| crystal | symmetry | system | theory | incompressibility [GPa] |
|---|---|---|---|---|
| Lu2CuPS2 | C2 | - | r2SCAN | 76 |
| LaLi2LuSn2 | P-3m1 | - | r2SCAN | 54 |
| trirutile F6Li2Ti | - | - | r2SCAN | 57 |
| B4CrZr | Cmmm | spin-unpolarized | PBE | 255 |